First-principles data

ordered W0.5Mo0.5S0.5Te1.5 (space group Pm), neutral Mo-site vacancy (8-fold site), 24-site supercell / r2SCAN+SOC / DOS within ~0.4 eV of EF: 0.419 states/eV per atom